Computed values

compound  symmetry  system  theory  remark  result
Co$_{4}$RuZr$_{5}$  P4/mmm, tetragonal  -  DFT-PBEsol  -  net magnetization 0.00 μB per atom
GeO$_{8}$SiU$_{2}$  I$\bar{4}$, tetragonal  -  DFT-HSE06  -  calculated widest band gap in the vicinity of the Fermi level 1.745 eV; calculated energy gap between occupied and unoccupied states 1.145 eV; maximum atom-resolved spin moment 1.985 μ_B
Cd$_{2}$Hg$_{4}$STe$_{5}$  P3m1, trigonal  -  MN15  -  calculated widest band gap in the vicinity of the Fermi level 1.117 eV; calculated energy gap between occupied and unoccupied states 1.117 eV
Pd$_{5}$Ti$_{3}$  P4/mmm, tetragonal  Cd substituting for Ti (CdTi) (next to 10 Pd and 4 Ti), 1 of 12 replaced  DFT-r2SCAN  -  lattice constant a 3.286 Å; lattice constant c 11.46 Å; average distance from the impurity site to the 14 nearest atoms 2.960 Å; volumetric strain based on volume per atom 0.740 %
In$_{6}$LaMg$_{2}$PrPt$_{2}$  Pmm2, orthorhombic  -  PBEsol+SOC  -  net magnetization 0.20 μB per atom
Al$_{2}$FeMn  -  (110)-oriented slab, slab thickness of about 8 Å  DFT-PBEsol  -  work function 4.62 eV
S$_{2}$Te$_{3}$Y$_{6}$Zn  C2/m, monoclinic  neutral Te-on-Y antisite defect (TeY) (site 2 of 2), 36-atom supercell  DFT-HSE06  -  density of states within about 0.4 eV of the Fermi energy 0.296 states/eV per atom
Rb2AgTaS4  Fddd  (010) surface, 6.8 Å film  DFT-HSE06  -  calculated energy gap 3.33 eV
CoMnTe$_{2}$  P$\bar{4}$m2, tetragonal  2D sheet, layer count 1  DFT (LDA)  doubtful: it includes the strain energy of another functional's geometry  formation energy from the elements 0.11 eV per atom
rock-salt cadmium selenide  -  Te substituting for Se (TeSe), 1 of 27 replaced  PET-OMat-S (machine-learned potential)  -  ΔE$_{sub}$ 0.53 eV
AgRh$_{2}$Si  P4/mmm, tetragonal  -  DFT-PBEsol  -  lowest q = 0 optical phonon frequency ν$_{opt}$ (minus sign if imaginary) 99.64 cm^-1
Pb$_{4}$Se$_{2}$SnTe$_{3}$  Imm2, orthorhombic  (010) slab, d$_{slab}$ = 12.6 Å  DFT-PBEsol  -  E$_{surf}$ 0.18 J/m²
Rh$_{5}$Zn  P4/mmm, tetragonal  -  optB86b-vdW  -  calculated energy gap 0.00 eV
Ta$_{4}$W$_{5}$  I4/mmm, tetragonal  -  EAM (force field)  -  G$_{VRH}$ 108.3 GPa; Hill Young's modulus E$_{H}$ 284.0 GPa; C11 370.8 GPa; C12 197.4 GPa; C13 189.4 GPa; C33 369.1 GPa
CoCuS$_{4}$Sn  Imma, orthorhombic  -  DFT-r2SCAN  -  lattice constant a 7.004 Å; lattice parameter b 7.137 Å; lattice constant c 9.985 Å
CGa$_{3}$N$_{2}$PSi  Pm, monoclinic  -  DFT-HSE06  -  calculated energy gap 1.48 eV
AuIn2Sn2Sb  R-3m  (11-20) surface, 10.7 Å film  r2SCAN+SOC  doubtful  density of states within about 0.2 eV of the Fermi energy 0.493 states/eV per atom
Al$_{6}$Co$_{2}$Ni$_{3}$Pt  P2/m, monoclinic  -  AM05  -  net magnetization 0.06 μB per atom
Al$_{3}$Ga$_{2}$N$_{2}$P$_{3}$  P1, triclinic  Si substituting for Al (SiAl) (site 2 of 3), 1 of 9 replaced  DFT (LDA)  -  calculated energy gap between occupied and unoccupied states 0.000 eV
SbP (antimony phosphide)  P$\bar{1}$, triclinic  2D sheet, N = 4 layers  DFT-r2SCAN  -  density of states within about 0.2 eV of the Fermi energy 0.148 states/eV per atom
Ga$_{2}$Ge$_{4}$Ir$_{4}$Sr  I$\bar{4}$2m, tetragonal  (001) slab, d$_{slab}$ = 8.9 Å  HISS  -  calculated energy gap 0.00 eV
Ba2GaSnAs  P21/m  -  DFT-r2SCAN  -  average volume per atom 36.1 Å^3/atom
α-molybdenum diboride  P6/mmm, hexagonal  (11$\bar{2}$0) slab, d$_{slab}$ = 7.5 Å  DFT-r2SCAN  -  avg. NN distance r$_{NN}$ 1.940 Å; extent of the slab's atomic coordinates along the surface normal 6.159 Å; minimum atomic pair distance r$_{min}$ 1.684 Å
Y$_{2}$C (diyttrium carbide)  -  (10$\bar{1}$1)-oriented slab, about 9 Å thick, with lutetium in place of the outermost yttrium  DFT-PBEsol  -  avg. NN distance r$_{NN}$ 2.355 Å; thickness excluding van der Waals radii 7.250 Å; nearest-neighbor distance between a substituted site and the rest of the film 2.283 Å